MnCO3 (P2/c) by r2SCAN (remark: not the ground state) => largest local magnetic moment (spin contribution) 4.419 Bohr magnetons [measured: MnCO3 (calcite, R-3c): ordered moment = 5 μB (for Mn)]
Zr2VCo3 (R-3m), neutral Vac_Zr defect, 24-atom simulation cell by MS-PBEl => DOS within ~0.4 eV of E_F 0.823 states/eV per atom
Cd6ZnS2Se5 (R3m), In_Cd defect (site 1 of 6), substitution level 1/24 by PET-OMat-S+D3(BJ) (machine-learned potential) => energy of substitution 0.24 eV
MgMnRhPt (110) (F-43m), 8.6 Å thick layer by r2SCAN => net spin moment 1.18 μ_B/atom
CdZn2Se3 (010) (Cc), 12.3 Å thick layer by r²SCAN+D4 => γ_surf 0.49 J m-2
In4AlPSb4 (R3m), neutral V_Sb defect (site 3 of 4), 30-atom cell, chemical potentials of the pure elements by LDA (remark: doubtful: it includes the strain energy of another functional's geometry) => defect formation enthalpy ΔH_f 2.40 eV
Nb9Pd25Au2 (C2), far configuration by r2SCAN => shortest Au–Au distance 4.812 angstrom
orthorhombic CaVO3 (100), 5.3 Å thick layer by PBEsol => DOS within ~0.4 eV of E_F 0.374 states/eV per atom
Cu2HgSnTe4 (I-42m) by r2SCAN => unit cell dimension a 6.257 angstrom, unit-cell edge length c 12.40 angstrom [measured: a = 6.194 Å (tetragonal)]
Ta2MoSi2C5 (P3m1) by r2SCAN => DOS within ~0.4 eV of E_F 0.412 states/eV per atom
CoCrP2 (P2_1/m), Fe_Co defect, dopant: Fe, 12.5% by r²SCAN+rVV10 => DOS within ~0.4 eV of E_F 0.642 states/eV per atom
LaZnPO (P4/nmm), (101) surface, 3.6 Å film by PBEsol => calculated E_g (direct) 1.789 eV [measured: bulk LaZnPO (P4/nmm): band gap = 1.5 eV (approximate)]
Pt5Ag (P4/mmm) by LDA => DOS within ~0.4 eV of E_F 1.253 states/eV per atom
Y3AsS2 (10-10) (P-3m1), 6.8 Å thick layer by r2SCAN (remark: doubtful) => work function φ 3.50 eV
YS2 (010) (C2/m), 8.5 Å thick layer by r2SCAN => electron affinity (EA) 3.01 eV
YNiBi (I-4m2), +2% biaxial strain in the (001) plane by PBEsol => unit cell dimension a 4.609 angstrom, unit-cell edge length c 6.335 angstrom
TaCoNiSi3 (11-20) (R3m), 5.8 Å thick layer by HSE06 => calculated energy gap 0.00 eV
Zr2Ti2PdAu (I-4m2) by r²SCAN+SOC => V/N 18.6 Å^3/atom
Mg2Zr3O8 (C2/m), Sb substituting for Zr (site 2 of 2), 1 in 6 by vdW-DF2 (remark: doubtful: it includes the strain energy of another functional's geometry) => energy of substitution 7.72 eV
B2NP (11-20) (R3m), 5.8 Å thick layer by HSE06 => VBM depth below vacuum 5.63 eV
LaPd3S4 (Pm-3n), neutral V_Pd defect, 32-atom simulation cell by r2SCAN => mean outward NN displacement Δr around the defect 0.075 angstrom, max. displacement of host atoms 0.077 angstrom
CsCeS2 (11-20) (R-3m), 4.2 Å thick layer by r2SCAN => largest local magnetic moment (spin contribution) 0.980 Bohr magnetons
HfTaVC2 (11-20) (R3m), 9.3 Å thick layer by HSE06 => work function φ 3.21 eV
Tl2Se3 (P-1) by r2SCAN (remark: doubtful: this method may have relaxed the cell to another structure than the given one) => calculated max. energy gap near E_F 0.775 eV, calculated E_LUMO − E_HOMO 0.775 eV
Ba5Au2O8 (I4/mmm), neutral O interstitial, 30-atom cell by r2SCAN (remark: doubtful: the moment doesn't fit the electron count, so bands are partly filled on this k-mesh) => net spin magnetisation per cell 1.606 Bohr magnetons, largest local magnetic moment (spin contribution) 0.669 Bohr magnetons
IrCoCu2Al6 (P3m1), neutral Co-on-Al antisite (next to 6 Al, 3 Co and 3 Cu), 40-atom cell, from the pure elements by LDA (remark: doubtful: it includes the strain energy of another functional's geometry) => defect formation enthalpy ΔH_f 2.03 eV
B-Ta2O5 by HLE16 => calculated max. energy gap near E_F 2.964 eV, calculated E_LUMO − E_HOMO 2.964 eV [measured: Ta2O5 (phase not stated): band gap = 4.0 eV (approximate)]
MgZnMo2N4 (P-3m1) by DSH => calculated max. energy gap near E_F 1.300 eV, calculated E_LUMO − E_HOMO 1.300 eV
Ti4MnAu3 (P4/mmm) by r2SCAN => DOS within ~0.4 eV of E_F 0.712 states/eV per atom, DOS spin polarization near E_F 8.86 %, largest local magnetic moment (spin contribution) 0.824 Bohr magnetons
Zr2Co6B (Fm-3m) by r2SCAN => DOS within ~0.4 eV of E_F 0.392 states/eV per atom, DOS spin polarization near E_F -54.38 %, largest local magnetic moment (spin contribution) 0.724 Bohr magnetons
PtNb2S6 (C2/m) by r²SCAN+rVV10 => calculated energy gap 0.00 eV
W3Mo (I4/mmm), (100) surface, 8.9 Å film by HSE12s => work function φ 4.86 eV